Formula & Space group & Case & Method & Result & lab value \\
\hline
Be$_{2}$SeS & P-42c & - & DFT-r2SCAN & lattice thermal conductivity in its best direction at 300 K by the Boltzmann equation in r2SCAN 53.28 W/(m K) & - \\
Al$_{2}$Si$_{5}$C$_{5}$N$_{2}$ & R3m & temperature: 300, grain: 20 & r2SCAN+rVV10 & lattice thermal conductivity in its best direction at 300 K by the Boltzmann equation in r2SCAN 277.06 W/(m K); mean lattice thermal conductivity with one isotope of each element at 300 K by the Boltzmann equation in r2SCAN 262.21 W/(m K); share of the heat-carrying phonons' scattering that is by four-phonon collisions at 300 K by the Boltzmann equation in r2SCAN 1.4 %; free path beyond which half of the heat is carried at 300 K by the Boltzmann equation in r2SCAN 213.2 nm; lattice thermal conductivity along a at 300 K by the Boltzmann equation in r2SCAN 277.06 W/(m K); lattice thermal conductivity along b at 300 K by the Boltzmann equation in r2SCAN 277.06 W/(m K) & - \\
Sr3Ir2O8 & P-6 & - & DFT-r2SCAN & shear modulus 55 GPa; Young's modulus 141 GPa & - \\
LaY$_{2}$Mg & R-3m & spin-orbit: if heavy & linear response in r2SCAN & electron-phonon coupling λ 0.71 & - \\
Mn6MoO12 & R-3 & - & DFT-r2SCAN & formation energy -2.03 eV per atom & - \\
Mg$_{2}$Pt$_{3}$O$_{8}$ & R-3m & - & DFT-r2SCAN & computed least direct gap 2.22 eV & - \\
titanium dioxide-OI & Pbca & - & r2SCANh & electronic permittivity 6.60; lowest optical vibration at Γ 119 cm⁻¹; highest vibration at Γ, with the longitudinal shift 860 cm⁻¹ & TiO2 (rutile, P42/mnm): electronic permittivity 7.33 (low temperature) \\
ScPt$_{2}$Sn & Fm-3m & - & the RPA on two polymorphs (on r2SCAN's orbitals) & energy above the other structure by the RPA 45 meV per atom & - \\
alpha-manganese selenide & Fm-3m & - & DFT-r2SCAN & computed band gap 1.51 eV & band gap 2.5 eV (NaCl type) \\
YNb3O6 & P6322 & - & DFT-r2SCAN & computed least direct gap 1.79 eV & - \\
K2GeH2 & P-1 & (010) surface & DFT-r2SCAN & surface energy 0.18 J/m² & - \\
(S4)(S6)(As4O6)2 & Cm & - & G0W0@r2SCAN & computed excess of the least direct gap over the band gap by G0W0, before the exciton 0.00 eV & - \\